DFT results

r2SCAN+D3(BJ) predicts that a 2D form of HfTaNb2S8 in C2/m (number of layers: 2) has a mean nearest-neighbour (NN) spacing of 2.468 Å, a thickness t measured between outermost atomic centres of 9.015 Å and an average interlayer spacing of 5.894 Å.
HSE06 gives MgIn2Po4(101) surface in I-42m (11.4 Å slab) a mean nearest-neighbour (NN) spacing of 2.839 Å, a vertical distance between the film's topmost and bottommost nuclei of 10.36 Å and a shortest interatomic distance of 2.775 Å.